Ge5Se6 (space group C2/m)
functional: DFT (LDA)
density of states N(E) averaged over approximately EF ± 0.4 eV: 0.419 states/eV per atom

MgZrGa2 (space group P4/mmm), point defect N_i[0], 32-atom cell
functional: DFT (LDA)
density of states N(E) averaged over approximately EF ± 0.4 eV: 0.348 states/eV per atom

Sc5Fe2Cu (space group Fmmm), point defect Li_Cu, 1 in 4
functional: hybrid DFT (HSE06)
density of states N(E) averaged over approximately EF ± 0.4 eV: 0.648 states/eV per atom

Ca2PdAl3 (space group R-3m), point defect V_Ca[0], 24-atom cell
functional: DFT (r2SCAN)
density of states N(E) averaged over approximately EF ± 0.4 eV: 0.440 states/eV per atom

Co2ZrSi2 (space group I4/mmm), Be substituting for Co, 1 in 10
functional: DFT (r2SCAN)
density of states N(E) averaged over approximately EF ± 0.4 eV: 0.500 states/eV per atom

IrNi3Si2 (space group Pmc21)
functional: r2SCAN+SOC
density of states N(E) averaged over approximately EF ± 0.4 eV: 0.297 states/eV per atom

B2 CoAl (space group Pm-3m), Hf substituting for Al, 1 in 16
functional: DFT (r2SCAN)
density of states N(E) averaged over approximately EF ± 0.4 eV: 0.512 states/eV per atom

Ru5Al6 (space group C2/m), point defect V_Al[0] (6-fold site), 33-atom cell
functional: hybrid DFT (HSE06)
density of states N(E) averaged over approximately EF ± 0.4 eV: 0.456 states/eV per atom

Pt6Ag2Zn (space group Fmmm)
functional: HISS
density of states N(E) averaged over approximately EF ± 0.4 eV: 0.488 states/eV per atom

Mg4La2PtAg (space group Amm2), point defect V_Ag[0], 32-atom cell
functional: DFT (PBEsol)
density of states N(E) averaged over approximately EF ± 0.4 eV: 0.648 states/eV per atom

MnP-type PdSi
functional: r2SCAN+SOC
density of states N(E) averaged over approximately EF ± 0.4 eV: 0.265 states/eV per atom

HfZrCTe (space group P6_3mc), point defect P_Te, 1 in 8
functional: hybrid DFT (HSE06)
density of states N(E) averaged over approximately EF ± 0.4 eV: 0.162 states/eV per atom

WSTe (space group F-43m)
functional: DFT (PBEsol)
density of states N(E) averaged over approximately EF ± 0.4 eV: 0.631 states/eV per atom

Ta2AlC MAX phase
functional: optB88-vdW
density of states N(E) averaged over approximately EF ± 0.4 eV: 0.318 states/eV per atom

W2Mo3AlN6 (space group P3m1), point defect V_W[0] (site 1 of 2), 48-atom cell
functional: r2SCAN+SOC
density of states N(E) averaged over approximately EF ± 0.4 eV: 0.456 states/eV per atom

In3Te4 (space group R-3m), point defect Al_In (site 1 of 2), 1 in 12
functional: r2SCAN+D3(BJ)
remark: doubtful
density of states N(E) averaged over approximately EF ± 0.4 eV: 0.226 states/eV per atom